DFT results

transition-state theory with Eckart tunneling on PBE0-D3(BJ)//ωB97X-D3(BJ) predicts that the gas-phase reaction Ru(C2H5)Cp(CO)2 + Si(NH2)(OSiH3)3 → Ru(NH2)Cp(CO)2 + Si(OSiH3)3(CH2CH3) (second reactant: a molecular model of an amino group on oxide; surface modeled: silicon oxynitride) (remark: not checked against measurements; part of the path wasn't followed, so the barrier may be higher) has a log10 of the bimolecular rate constant in cm³/(molecule·s) at 100 °C (high-pressure limit) of -53.2, a log10 of the bimolecular rate constant in cm³/(molecule·s) at 200 °C (high-pressure limit) of -45.8, a log10 of the bimolecular rate constant in cm³/(molecule·s) at 300 °C (high-pressure limit) of -41.0 and a log10 of the bimolecular rate constant in cm³/(molecule·s) at 400 °C (high-pressure limit) of -37.5.
HSE06 predicts that Cd on Ge's site in α-quartz GeO2 (P3121) has a closest cadmium–oxygen distance, charge state +4 of 2.16 Å, a displacement of Cd from the lattice site in charge state +4 of 2.36 Å, a closest cadmium–oxygen distance, charge state +3 of 2.02 Å, a displacement of Cd from the lattice site in charge state +3 of 2.18 Å, a closest cadmium–oxygen distance, charge state +2 of 2.00 Å and a displacement of Cd from the lattice site in charge state +2 of 2.04 Å.
r2SCAN ΔSCF on r2SCAN+rVV10 geometries gives a surface Ge atom (bonded to 2 Ge and Si, and to W of the adsorbate; 0.5 Å below the adsorbate-free surface's top heavy atom) beside reacted WF6 (split into F5W (on Ge and Si) and F (on Si)) on pristine Si0.5Ge0.5(100) with buckled dimers in a p(2×2) arrangement (surface coverage 0.82 nm⁻²) (remark: its lab check passed, but had no case like this; one random arrangement of the alloy; a 3p hole stands in for the 3d one; other products may be lower; less sure, as electrons probably drifted into a level that the hole pulls down) a Ge 3d5/2 binding energy (referenced to the vacuum level of the adsorbate-free surface, calibrated to one measured line) of 34.08 eV, a Ge 3d5/2 relative binding energy (substrate line set to zero) of 0.16 eV and a relaxation contribution to the Ge 3d5/2 chemical shift with respect to the substrate peak of -0.10 eV.
optB86b-vdW predicts that a bilayer of α-In2Se3-type In2Te3, top layer fourfold side down and bottom layer fourfold side up, sliding from AcBbA BcCaB to AcBbA CaAbC stacking (stacking listed bottom to top, anions in uppercase) (remark: the same calculation in r2SCAN+rVV10 missed its lab check; a layer's own planes slip at some shifts, so it may keep its form only by symmetry; sensitive to the choice of valence shells) has a shear domain wall thickness in the FK model of 3.08 nm.
r2SCAN predicts that the vacancy–S complex (Va_As–S_As) in cubic gallium monoarsenide (spin-polarized, total moment 1 μB at charge state +1 and 0 μB at charge state 0) (remark: one charge is never the lowest (negative U); one vibration describes it poorly; from an extrapolated curve; such barriers missed their lab check, and real ones can be far lower) has an Eb (Marcus), hole capture, q = 0 of 0.02 eV.
HSE06-D3(BJ)//r2SCAN+rVV10 with a ωB97M-V cluster correction gives the etch step (*O)3SiF + HF(g) + NH3(g) → (*O)2SiF2 + *OH + NH3(g) (HF breaking the Si-O back bond, with NH3 as the proton's relay) on low quartz SiO2(10-10) with 7.6 vicinal silanols per square nanometre (periodic slab with a lateral area of 1.31 nm²) (remark: r2SCAN+rVV10 missed its lab check on barriers; a higher saddle may lie on the way; the reference surface relaxed to a lower form) a relative TS energy (separated reactants = 0) of -0.05 eV and a reverse activation energy relative to the adsorbed products of 0.10 eV.
RPBE ΔSCF on r2SCAN+rVV10 geometries predicts that a Cl atom (bonded to Si) of intact adsorbed SiCl3 on bare Cu(111) (coverage 1.14 per nm²) (remark: its lab check passed, but had no case like this) has a binding energy of the Cl 2p3/2 photoemission line (zero at the Fermi level, calibrated using one measured line) of 199.07 eV.
PBEsol gives Br in an interstitial position in wurtzite beryllium monoxide (P6_3mc) (lowest-energy structure on the migration pathway) (remark: a rival form or path lies close; not checked against measurements) a lowest principal value of the force dipole tensor at defect charge q = +1, Fermi level at the top of the valence band (positive when it dilates the crystal) of 27.9 eV, an elastic dipole tensor, middle principal component, q = +1, EF at VBM, positive if the defect expands the lattice of 33.7 eV and a P1 in the +1 charge state for EF = Ev (elastic dipole principal values ordered P1 ≥ P2 ≥ P3, positive for dilatation of the crystal) of 44.2 eV.